DFT results

[LDA] V₇Sn(100) slab in I4/mmm, tetragonal, t_film = 4.3 Å (remark: doubtful: it includes the strain energy of another functional's geometry): γ_surf = 2.34 J/m2